Calculated properties

## Ru(0001), with a full layer of H in fcc hollows, surface Ru atom (bonded to 2 H and 9 Ru, and to C of the adsorbate; 0.1 Å above the adsorbate-free surface's top heavy atom) beside reacted C2H2 (turned into C2H3 (with H from the slab, on Ru)), coverage 0.99 per nm²
RPBE ΔSCF on r2SCAN+rVV10 geometries results
remark: other products may be lower
Ru 3d5/2 XPS peak position on a Fermi-referenced binding-energy scale calibrated with one measured line: 280.02 eV
binding energy offset of the ruthenium 3d5/2 photoemission peak from the substrate's own peak: 0.02 eV

## bare RuAl(110), surface Ru atom (bonded to 6 Al and 4 Ru, and to Cl of the adsorbate; level with the adsorbate-free surface's top heavy atom; one of 2 alike) beside reacted HfCl4 (split into Cl3Hf (on Al and Ru) and Cl (on Al and Ru)), coverage 1.00 per nm²
PBEsol ΔSCF on r2SCAN+rVV10 geometries results
remark: its lab check passed, but had no case like this; its calibration, in a metal, may not carry over; other products may be lower
Ru 3d5/2 XPS peak position on a Fermi-referenced binding-energy scale calibrated with one measured line: 278.66 eV